DFT results

crystal & symmetry & case & theory & CBM depth below vacuum [eV] \\
\hline
Sn2Se3S & - & sheet & DFT (LDA) & 5.55 \\
CaSb$_2$O$_4$ & C2/m, No. 12 & 2D sheet, 2 layers & r²SCAN+D3(BJ) & 2.09 \\